formula  system  functional  remark  result
clean W(110)  CF3C2H4SH adsorbed, cell footprint 1.13 nm²  optB88-vdW//r2SCAN+rVV10  not checked against measurements  molecular ΔE_ads (negative for binding) -1.67 eV
gas-phase dissociative electron attachment e⁻ + MoMeF2 → MoF2 + CH3⁻  -  CCSD(T)//ωB97X-D3(BJ)  not checked against measurements  minimum energy thermochemically required for the reaction at 0 K 2.55 eV